Simulation summary

[r²SCAN+rVV10//rev-vdW-DF2] tantalum trialuminide (#139), (213) surface plane, outer planes as cut: Al/Ta/Al/Al at depths of 0.0/0.4/0.7/1.1 Å, axes: 3.8 × 3.8 × 8.6 Å (remark: not checked against measurements): electron work function = 4.4 eV; vs expt.: Al3Ta (phase not stated): work function 3 eV (1500 K, approximate)
[r²SCAN + one-dimensional multiphonon theory with HSE06 coupling] zinc-blende indium phosphide, In-site Au (Au_In), net spin 1 μB at charge -1 and 0 μB at charge -2 (remark: from an extrapolated curve; other routes probably dominate; such values missed their lab check badly, and real capture can be far faster): σp(T = 300 K) for direct multiphonon capture of a hole at a defect of charge -2 = 3.5e-21 cm²
[r²SCAN+rVV10] Si(110), with one H on each top Si atom, etch step (*Si)SiF3 + HF(g) + NH3(g) → *SiH + NH3(g) + SiF4(g) (HF breaking the last Si-Si back bond, with NH3 as the proton's relay; once the site has reacted with 2 HF), 1.25 nm² cell (remark: may include the relief of strain in an etched pit): Δμ per cell along the outward normal (final minus initial surface, any gaseous product removed) = 0.16 e Å
[r²SCAN+rVV10] w-Al0.75Sc0.25N:B with B at 8.33% of cation sites, stress-free, one quasi-random Al32Sc12B4N48 cell, single domain: electronic (clamped-ion) part of the piezoelectric coefficient e33 = -0.53 C m⁻², e33 (internal-strain contribution) = 2.78 C m⁻², elastic stiffness coefficient C33, clamped-ion contribution = 414 GPa